First-principles data

## diamond (carbon), substitutional Cd, charge +1, spin 3/2, about Td symmetry, nucleus: C with 4 C at 1.49 to 1.56 Å, 1.49 Å from the atom with the most spin, mean of 12 alike
r²SCAN on HSE06 geometries results
net spin within the atom's Voronoi cell: 0.007 electrons